Sc₃Au₃ZnSn₂ (Amm2, no. 38) by optB88-vdW (remark: doubtful: it includes the strain energy of another functional's geometry) => mixing energy relative to ScAuSn and ScAuZn in the P-62m structure -38.32 meV atom⁻¹
RbK5P2 (P3m1) by OFR2 => theoretical Eg^dir 0.387 eV
MgY₂Rh₃ (P-3m1, no. 164), Ir-for-Rh substitution (next to 4 Mg and 4 Y), 1 in 18 by MACE-MPA-0 (machine-learned potential) => substitution energy E_sub 0.3 eV
Sc3PdAg3O8 (C2/m), neutral Sc-on-Ag antisite (site 2 of 2), 30-atom cell by r2SCAN => mean outward relaxation of the nearest neighbours around the defect -0.458 Å, largest displacement of a host atom 1.340 Å
InGa₂BAs₄(11-20) surface (R3m, no. 160), 5.9 Å film by r2SCAN => specific surface energy 0.5 J/m^2
Y4As3Te (P63/mmc), Cl substituting for Te, 1 in 6 by r2SCAN => lattice parameter a 4.154 Å, c-axis length 27.50 Å, average distance from the impurity site to the 6 nearest atoms 3.168 Å, change in cell volume per atom -0.669 %
Sc₄PAsBi₂ (P2/m, no. 10), neutral vacant Sc site (next to 1 As, 3 Bi and 2 P), 32-atom cell by revTPSS => near-Fermi-level density of states (DOS, window half-width ≈ 0.4 eV) 0.362 states/eV per atom
In₂GaTeSe₂ (Cm, no. 8) by PET-OMat-S+D3(BJ) (machine-learned potential) => incompressibility 27 GPa
ZrCoSi(010) surface (P2₁/m, no. 11), 7.5 Å film by PBEsol => near-Fermi-level density of states (DOS, window half-width ≈ 0.2 eV) 0.838 states/eV per atom
wolframite-type MgWO4 (P2/c) by HSE06 => theoretical largest eigenvalue gap in the neighborhood of the Fermi level 4.954 eV, theoretical HOMO-LUMO gap 4.954 eV [measured: band gap 4.06 eV (wolframite, direct, optical absorption)]
MgBeCd2Te4 (Cm) by MS1 => hole conductivity effective mass (directional harmonic mean) 0.293 m_e
K₂TiSnO₆ (P4mm, no. 99), Zr-for-Ti substitution, 1 in 4 by r2SCAN => lattice parameter a 3.765 Å, c-axis length 11.34 Å, average nearest-neighbor distance at the doped site 1.862 Å, change in cell volume per atom 1.792 %
Sc₇InN₈ (Pmmm, no. 47) by r2SCAN => theoretical largest eigenvalue gap in the neighborhood of the Fermi level 0.676 eV, theoretical HOMO-LUMO gap 0.676 eV
FeCoPd₂ (I4/mmm, no. 139) by HSE06 => net spin moment 1.6 μ_B/atom
AgInSeTe (R3m, no. 160), S-for-Te substitution, 1 in 7 by r2SCAN => lattice parameter a 4.446 Å, c-axis length 21.42 Å, average distance from the impurity site to the 4 nearest atoms 2.445 Å, change in cell volume per atom -2.434 %
BaPdInGa (R3m, no. 160) by SevenNet-l3i5 (machine-learned potential) => heat of formation -0.6 eV atom⁻¹
ScAlGe (C2/m) by LDA => near-Fermi-level density of states (DOS, window half-width ≈ 0.2 eV) 0.416 states/eV per atom
Pd4BiAs3 (Imm2) by r2SCAN => lattice parameter a 3.882 Å, cell length b 12.01 Å, c-axis length 6.337 Å, mass density 9.657 g cm⁻³, average nearest-neighbour interatomic distance 2.570 Å, minimum nearest-neighbour distance 2.455 Å
LaB₂C₆ (P6/mmm, no. 191) by MACE-MPA-0 (machine-learned potential) => V/N 12 Å³/atom
LiCdInSe₃ (Cm, no. 8) by PBEsol => incompressibility 37 GPa
Ca2CdBi2 (Cmc21), Zn substituting for Cd, 1 in 6 by r2SCAN => substitution energy E_sub 0.1 eV
CaPd₂PAs (I4mm, no. 107) by HSE06 => theoretical energy band gap 0.0 eV
bromine monochloride (Cmcm, no. 63) by r²SCAN+D3(BJ) => incompressibility 12 GPa
Cs₂VF₄(001) surface (I4/mmm, no. 139), 7.3 Å film by PBEsol+DMFT (remark: not the ground state) => theoretical energy band gap 3.2 eV